{"formula": "Ru3MoSi2", "sg": "P4/mmm, No. 123", "xc": "rev-vdW-DF2", "remark": "doubtful: it includes the strain energy of another functional's geometry", "energy of formation [eV per atom]": -0.41}